Simulation summary

With DFT-PBEsol, we obtain for a neutral Vac(S) center (next to 3 Cr and 1 Cu) in CuZnCr₄S₈ (space group I-4m2) (28-atom supercell, referenced to the pure elements) a formation energy E_f of 2.7 eV.
Calculations on a neutral Vac(S) center in RaAg₂SnS₄ (space group I222) (32-atom supercell, referenced to the pure elements) with DFT-HSE06 (remark: doubtful: it includes the strain energy of another functional's geometry) yield a formation energy E_f of 1.6 eV.
With DFT-r2SCAN, we obtain for a neutral O interstitial in Rb4IrO4 (space group I4/m) (36-atom cell, from the pure elements) (remark: not the ground state; doubtful) a formation energy E_f of -0.6 eV.
Calculations on a neutral Te(Se) center (site 1 of 3) in Pb₃CdSe₃Te (space group R3m) (32-atom supercell, referenced to the pure elements) with DFT-r2SCAN yield a formation energy E_f of 0.4 eV.
Calculations on a neutral Cr(Au) center (site 2 of 3) in CrAu₃ (space group I4/mmm) (supercell of 32 atoms, under chromium-rich conditions) with PET-OMat-S (machine-learned potential) (remark: doubtful) yield a formation energy E_f of 1.0 eV.
With DFT (LDA), we obtain for a neutral Vac(La) center (site 1 of 3) in La₅Y₃S₈ (space group R-3m) (32-atom supercell, referenced to the pure elements) (remark: doubtful: it includes the strain energy of another functional's geometry) a formation energy E_f of 2.9 eV.
Calculations on a neutral Vac(Ti) center (next to 8 Ti) in Ti₅Nb₂Au (space group I4/mmm) (32-atom supercell, referenced to the pure elements) with DFT-HSE06 (remark: doubtful: it includes the strain energy of another functional's geometry) yield a formation energy E_f of 1.4 eV.
Calculations on a neutral Li vacancy in Li3BaTa4O12 (space group Im-3) (40-atom cell, from the pure elements) with MS1 (remark: doubtful: it includes the strain energy of another functional's geometry) yield a formation energy E_f of 1.5 eV.
With DFT (LDA), we obtain for a neutral P interstitial in CaMgCu2P2 (space group P-3m1) (24-atom cell, from the pure elements) (remark: doubtful: it includes the strain energy of another functional's geometry) a formation energy E_f of 1.6 eV.
Calculations on a neutral B interstitial in EuRu2P2 (space group I4/mmm) (25-atom cell, from the pure elements) with vdW-DF2 (remark: doubtful: it includes the strain energy of another functional's geometry) yield a formation energy E_f of 3.2 eV.
Calculations on a neutral Se-on-S antisite (next to 2 Mo and 1 W) in WMo3S2Se6 (space group Pm) (24-atom cell, from the pure elements) with DFT (LDA) (remark: doubtful: it includes the strain energy of another functional's geometry) yield a formation energy E_f of 0.7 eV.
Calculations on a neutral Nᵢ center in SrCaSi (space group P31m) (27-atom supercell, referenced to the pure elements) with DFT-r2SCAN (remark: doubtful: it includes the strain energy of another functional's geometry) yield a formation energy E_f of -1.5 eV.
With mBEEF, we obtain for a neutral S(Se) center (next to 3 Hf) in HfTaS₂Se₂ (space group P3m1) (24-atom supercell, referenced to the pure elements) (remark: doubtful: it includes the strain energy of another functional's geometry) a formation energy E_f of -0.6 eV.
Calculations on a neutral Al-on-Ga antisite (site 2 of 3) in Ga3AlP2As2 (space group Pm) (32-atom cell, from the pure elements) with r2SCAN+D4 yield a formation energy E_f of -0.3 eV.
Calculations on a neutral Hg-on-Te antisite (next to 1 Cd, 1 Hg and 2 Zn) in Cd2HgZnTe4 (space group Pm) (32-atom cell, from the pure elements) with DFT (LDA) (remark: doubtful: it includes the strain energy of another functional's geometry) yield a formation energy E_f of 2.3 eV.
With DFT-HSE06, we obtain for a neutral Au(Ni) center in MgNiAu₆ (space group P4/mmm) (32-atom supercell, referenced to the pure elements) (remark: doubtful: it includes the strain energy of another functional's geometry) a formation energy E_f of -0.5 eV.